Simulation summary

* Ge$_2$SeS$_2$ [P2$_1$/c]: r2SCAN bulk elastic modulus 12 GPa
* BiNa$_2$KO$_4$ [C2/m]: r2SCAN+rVV10 average volume per atom 14 Å^3/atom